DFT results

## ordered CaAuAs0.5Sb0.5(11-20) surface (P3m1), 9.0 Å thick film
r²SCAN results
CBM depth below vacuum: 3.1 eV

## CaInClBr2 (Cmcm), (100) surface, 8.5 Å film
HISS results
CBM depth below vacuum: 2.6 eV

## RbSnCl2I (P-1), (110) surface, 18.4 Å film
GGA-PBEsol results
CBM depth below vacuum: 3.4 eV

## strontium platinum nickel oxide (Sr2PtNiO6) (R-3), (11-20) slab, 5.6 Å thick film
HSE results
CBM depth below vacuum: 4.8 eV

## Ag2GeS3(100) surface (Imm2), 3.8 Å thick film
GGA-PBEsol results
CBM depth below vacuum: 3.9 eV

## zinc hafnium nitride (ZnHfN2) (I-42d), (110) slab, 6.6 Å thick film
GGA-PBEsol results
CBM depth below vacuum: 2.8 eV

## titanium tin sulfide (TiSn2S6), substitutional vanadium on the tin site in a sheet, 25% V doping
r²SCAN results
CBM depth below vacuum: 6.2 eV

## Ag2SnSe2Te (Cmc21), (010) surface, 11.3 Å film
HSE results
CBM depth below vacuum: 4.4 eV

## copper(II) tantalate (CuTa2O6) (Imm2), (100) slab, 8.5 Å thick film
HSEsol results
CBM depth below vacuum: 5.3 eV

## magnesium lead fluoride (Mg2PbF6) (P-31m), (10-11) slab, 10.3 Å thick film
r²SCAN results
CBM depth below vacuum: 2.3 eV

## ordered Ga0.5Al0.5N(010) surface (Pna2_1), 9.4 Å thick film
HSE results
CBM depth below vacuum: 2.8 eV

## magnesium cadmium zinc telluride (MgCdZnTe3) (Imm2), (010) slab, 8.9 Å thick film
HSE results
CBM depth below vacuum: 3.3 eV

## cesium potassium palladium hydride (CsKPdH2) (I4mm), (110) slab, 12.0 Å thick film
GGA-PBEsol results
CBM depth below vacuum: 1.7 eV

## ScYCS(11-20) surface (P6_3mc), 5.3 Å thick film
GGA-PBEsol results
CBM depth below vacuum: 3.2 eV

## In2Ga3P5 (I-4m2), (100) surface, 4.0 Å film
GGA-PBEsol results
CBM depth below vacuum: 3.9 eV

## CdPb2SeTe2(010) surface (Imm2), 12.4 Å thick film
GGA-PBEsol results
CBM depth below vacuum: 4.2 eV

## ordered Sn0.25Ge0.75(110) surface (Imm2), H-passivated thin film, t = 11.9 Å
HSE03+SOC results
remark: doubtful: this k-mesh is coarse for a metal
CBM depth below vacuum: 3.7 eV

## zinc niobium fluoride (ZnNbF6) (R-3), (11-20) slab, 10.5 Å thick film
GGA-PBEsol results
CBM depth below vacuum: 4.2 eV

## cesium silver chloride (CsAgCl2), (001) slab, roughly 11 Å in thickness, outermost Ag sites occupied by Na
PBEsol+D3 results
CBM depth below vacuum: 1.7 eV

## magnesium vanadium bromide (Mg2VBr6) (C2/m), nanosheet, 2-layer
LDA results
CBM depth below vacuum: 3.7 eV

## Bi2Se2Te, S substituting for Se (6-fold site) in a sheet, 1 in 14
LDA results
remark: doubtful
CBM depth below vacuum: 4.9 eV

## Pb3SSe2(010) surface (P2_1/m), 6.4 Å thick film
r²SCAN results
CBM depth below vacuum: 3.9 eV

## CuInO3 (R3m), (11-20) surface, 10.2 Å film
HSE results
remark: doubtful: the cells may differ in a second way, such as a distortion that only some of them made, so their differences needn't come from the stated change
CBM depth below vacuum: 5.4 eV

## CaO4Cl2 (Ccce), sheet, 2 layers
rVV10 results
CBM depth below vacuum: 2.5 eV